Simulation summary

According to LAK on r2SCAN geometries, an In atom (neighbours O at 2.06, 2.16 and 2.18 Å; H at 1.97 Å; nearest metal Zn at 2.80 Å; 1.59 Å from the defect) with the most spin in its sphere at an O vacancy holding one H (charge 0; as H on metal; the missing O was bonded to 2 In and 1 Zn; nearest metals In at 1.6 Å, Zn at 2.4 Å, In at 2.4 Å, Ga at 3.0 Å and In at 3.7 Å) in underdense amorphous InGaZnO₄ of density 4.75 g/cm³ (remark: not checked against measurements; a learned potential made the glass; it may ionize in a larger cell; the isotropic part lacks core polarization; this form is never the stable one in HSE06) has a ¹¹⁵In isotropic hyperfine coupling constant of 2794 MHz, a principal value of A(¹¹⁵In) with the smallest magnitude of 2707 MHz, an intermediate-magnitude principal value of the ¹¹⁵In hyperfine tensor of 2717 MHz and a ¹¹⁵In hyperfine coupling tensor principal component (largest in magnitude) of 2959 MHz.